With r2SCAN, we obtain for Ag3GeS4 (Pmn21) (+2% axial strain along [001] at fixed cross-section) an average nearest-neighbor distance ⟨dNN⟩ of 2.345 angstrom, a d_min(Ge–first shell) of 2.236 angstrom and a maximum first-shell bond length around germanium of 2.245 angstrom. With r2SCAN, we obtain for ordered Ta0.2Nb0.8 (C2/m) (same cell size and shape as ZrNb4) an average nearest-neighbor distance ⟨dNN⟩ of 2.867 angstrom and an average nearest-neighbor distance at the 14-coordinate Ta site of 3.091 angstrom. With r2SCAN, we obtain for CuW2 (P63/mmc) (same cell size and shape as V2Cu) an average nearest-neighbor distance ⟨dNN⟩ of 2.454 angstrom and a mean first-shell distance at the W site of 2.755 angstrom. With r2SCAN, we obtain for an isolated sheet of Ga3Tl3Se4Te2 an average nearest-neighbor distance ⟨dNN⟩ of 2.582 angstrom, a thickness between the outermost atoms of 5.737 angstrom, an a of 4.019 angstrom, a lattice parameter b of 21.11 angstrom and an average nearest-neighbor distance at the 4-coordinate Tl site of 2.793 angstrom. Calculations on AgAlSe2 (I4/mcm) (on the lattice of NaAlSe2) with PBEsol yield an average nearest-neighbor distance ⟨dNN⟩ of 2.615 angstrom and an average nearest-neighbor distance at the 10-coordinate Ag site of 3.192 angstrom. Calculations on Sn2Cu (Fm-3m) (same cell size and shape as IrSn2) with r2SCAN yield an average nearest-neighbor distance ⟨dNN⟩ of 2.756 angstrom and an average nearest-neighbor distance at the 8-coordinate Cu site of 2.756 angstrom. Calculations on Mg2MnN3 (P-1) (-3% uniaxial strain along [001], other dimensions held) with PBEsol yield an average nearest-neighbor distance ⟨dNN⟩ of 1.832 angstrom, a d_min(N–first shell) of 1.676 angstrom and a maximum first-shell bond length around nitrogen of 1.805 angstrom. Calculations on AlCuAgPt (Pmmm) ([010], [100] shear strain component = +1.5%) with r2SCAN yield an average nearest-neighbor distance ⟨dNN⟩ of 2.620 angstrom, a d_min(Al–first shell) of 2.620 angstrom and a maximum first-shell bond length around aluminum of 2.836 angstrom. Calculations on HfZr4CN4 (R3m) (+1.5% uniaxial strain along [1-100], other dimensions held) with r2SCAN yield an average nearest-neighbor distance ⟨dNN⟩ of 2.282 angstrom, a d_min(Zr–first shell) of 2.283 angstrom and a maximum first-shell bond length around zirconium of 2.406 angstrom. With HSE06, we obtain for HgPb5S6 (C2/m) (under biaxial strain of +1.6% in the (001) plane, other dimensions fixed) an average nearest-neighbor distance ⟨dNN⟩ of 2.827 angstrom, a d_min(Pb–first shell) of 2.833 angstrom and a maximum first-shell bond length around lead of 3.244 angstrom. Calculations on CoScF6 (R-3) (same cell size and shape as TlCoF6) with r2SCAN yield an average nearest-neighbor distance ⟨dNN⟩ of 1.928 angstrom and an average nearest-neighbor distance at the 6-coordinate Sc site of 2.033 angstrom. With r2SCAN, we obtain for MoHf2 (C2/m) (same cell size and shape as Ti2Mo) an average nearest-neighbor distance ⟨dNN⟩ of 2.648 angstrom and an average nearest-neighbor distance at the 14-coordinate Hf site of 2.958 angstrom. Calculations on InPbSb (P63mc) (+3% biaxial strain in the (0001) plane, other dimensions held) with r2SCAN yield an average nearest-neighbor distance ⟨dNN⟩ of 3.127 angstrom, a d_min(Sb–first shell) of 3.106 angstrom and a maximum first-shell bond length around antimony of 3.169 angstrom. Calculations on WTa2N3 (P-6) (same cell size and shape as Ta2NbN3) with r2SCAN yield an average nearest-neighbor distance ⟨dNN⟩ of 2.082 angstrom and an average nearest-neighbor distance at the 6-coordinate W site of 2.167 angstrom. With HSE06, we obtain for ordered Si0.5Sn0.5 (I-4) (under biaxial strain of +1.6% in the (001) plane, other dimensions fixed) an average nearest-neighbor distance ⟨dNN⟩ of 2.538 angstrom, a d_min(Sn–first shell) of 2.627 angstrom and a maximum first-shell bond length around tin of 2.807 angstrom. Calculations on plumbous bromide (PbBr2) (Pnma) (same cell size and shape as PbCl2) with PBEsol yield an average nearest-neighbor distance ⟨dNN⟩ of 2.959 angstrom and a mean first-shell distance at the Br site of 3.009 angstrom. With r2SCAN, we obtain for Mo3As (Pm-3n) (same cell size and shape as Cr3As) an average nearest-neighbor distance ⟨dNN⟩ of 2.334 angstrom and an average nearest-neighbor distance at the 14-coordinate Mo site of 2.635 angstrom. With rVV10, we obtain for FeGe2C6P6 (P-3) (same cell size and shape as FePb2C6P6) an average nearest-neighbor distance ⟨dNN⟩ of 1.777 angstrom and an average nearest-neighbor distance at the 6-coordinate Ge site of 2.915 angstrom. With r2SCAN+D3(BJ), we obtain for 2H-NbSe2 (P63/mmc) (+4.5% uniaxial strain along [1-100], other dimensions held) an average nearest-neighbor distance ⟨dNN⟩ of 2.610 angstrom, a d_min(Se–first shell) of 2.610 angstrom and a maximum first-shell bond length around selenium of 2.637 angstrom. With r2SCAN, we obtain for CuV3 (Pm-3m) (same cell size and shape as V3Au) an average nearest-neighbor distance ⟨dNN⟩ of 2.723 angstrom and an average nearest-neighbor distance at the 12-coordinate Cu site of 2.723 angstrom. With HSE06, we obtain for CdZnRb2As2 (P-4m2) (same cell size and shape as Cs2ZnCdAs2) an average nearest-neighbor distance ⟨dNN⟩ of 2.996 angstrom and an average nearest-neighbor distance at the 18-coordinate Rb site of 4.104 angstrom. With r2SCAN+D3(BJ), we obtain for PdPt3Te8 (R-3m) (same cell size and shape as Pt3PdSe8) an average nearest-neighbor distance ⟨dNN⟩ of 2.638 angstrom and an average nearest-neighbor distance at the 3-coordinate Te site of 2.640 angstrom. Calculations on AlCuAg2Te4 (I-4) (same cell size and shape as Ag2CuAlSe4) with r2SCAN yield an average nearest-neighbor distance ⟨dNN⟩ of 2.433 angstrom and an average nearest-neighbor distance at the 4-coordinate Te site of 2.492 angstrom. Calculations on Au2RbPSe4 (I222) (under biaxial strain of +2.25% in the (001) plane, other dimensions fixed) with HSE06 yield an average nearest-neighbor distance ⟨dNN⟩ of 2.472 angstrom and a d_min(Se–first shell) of 2.240 angstrom. Calculations on PbPdS4 (P2/m) (same cell size and shape as PdSnS4) with rev-vdW-DF2 yield an average nearest-neighbor distance ⟨dNN⟩ of 2.454 angstrom and an average nearest-neighbor distance at the 6-coordinate Pb site of 2.665 angstrom. Calculations on tin(IV) oxide (SnO2) (Fd-3m) ([110], [001] shear strain component = +1.5%) with r2SCAN yield an average nearest-neighbor distance ⟨dNN⟩ of 2.098 angstrom, a d_min(Sn–first shell) of 2.094 angstrom and a maximum first-shell bond length around tin of 2.106 angstrom. Calculations on beta-diplatinum silicide ([0001], [1-100] shear strain component = +1.12%) with r2SCAN yield an average nearest-neighbor distance ⟨dNN⟩ of 2.412 angstrom, a d_min(Pt–first shell) of 2.366 angstrom and a maximum first-shell bond length around platinum of 2.876 angstrom. Calculations on CoMo (Pm-3m) (same cell size and shape as TiCo) with r2SCAN yield an average nearest-neighbor distance ⟨dNN⟩ of 2.588 angstrom and an average nearest-neighbor distance at the 8-coordinate Mo site of 2.588 angstrom. With rev-vdW-DF2, we obtain for SnSeTe (P3m1) (same cell size and shape as PtSeTe) an average nearest-neighbor distance ⟨dNN⟩ of 2.763 angstrom and an average nearest-neighbor distance at the 6-coordinate Sn site of 2.782 angstrom. With r2SCAN, we obtain for Sn3P2Se6 (P-3) (same cell size and shape as Sn3As2Se6) an average nearest-neighbor distance ⟨dNN⟩ of 2.451 angstrom and an average nearest-neighbor distance at the 3-coordinate P site of 2.267 angstrom. With r2SCAN+D3(BJ), we obtain for Re2TiS4Se2 (P3m1) (same cell size and shape as NbRe2S4Se2) an average nearest-neighbor distance ⟨dNN⟩ of 2.439 angstrom and an average nearest-neighbor distance at the 6-coordinate Ti site of 2.526 angstrom. Calculations on CaPAsO6 (P312) (on the lattice of CaSbAsO6) with HSE06 yield an average nearest-neighbor distance ⟨dNN⟩ of 1.873 angstrom and an average nearest-neighbor distance at the 6-coordinate P site of 1.775 angstrom.